First-principles data

| Compound | Case | Theory | Average Al–C bond length [Å] | Average Dy–C bond length [Å] | Mean bridged Al-Dy distance [Å] | Minimum intermolecular H–H distance [Å] | Closest intermolecular C···H contact [Å] | Minimum intermolecular C–C distance [Å] |
|---|---|---|---|---|---|---|---|---|
| solid Al3Dy(Me)12 | P21/c molecular crystal with 8 formula units in the primitive unit cell | rev-vdW-DF2 | 2.040 | 2.509 | 3.057 | 2.16 | 2.83 | 3.59 |